Within r2SCAN+rVV10, PdS2Se4Ta2 in C2/m, monoclinic is found to have a CIE L* of 66, a redness (a*) of 0.00, a color parameter b* of -2 and a CIE 1976 a,b chroma of 2.